Calculated properties

With B3LYP-D4/C-PCM with 12 explicit outer waters, we obtain for the aqueous [CrO3(O2)]²⁻ ion (tetrahedral, singlet, ligand bound by 1 O; ligand, in any protonation state: peroxide) an average Cr–O(ligand) bond length of 1.766 angstrom, an average chromium–oxo bond length of 1.616 angstrom, a number of H-bonds donated by the solute to the outer waters of 0.00 and a nHB accepted from outer-shell waters of 8.
With B3LYP-D4/C-PCM with 12 explicit outer waters, we obtain for the [Cr(NO3)(H2O)5]²⁺ complex in water (octahedral, quartet, ligand bound by 1 O; ligand, in any protonation state: nitrate) an average Cr–O(ligand) bond length of 1.997 angstrom, a mean chromium–oxygen distance for inner-sphere water ligands of 2.002 angstrom, a number of H-bonds donated by the solute to the outer waters of 9 and a nHB accepted from outer-shell waters of 3.